Simulation summary

Task: estimate the PBE+U result for NaFeBO3 in C2/c.
Answer: maximum atom-resolved spin moment 3.750 Bohr magnetons

Q: What does mBJ give for monoclinic Mg2CdHgTe4 in Cm (under biaxial strain of +0.75% in the (001) plane)?
A: The harmonic mean of the directional hole effective masses is 0.374 m_e.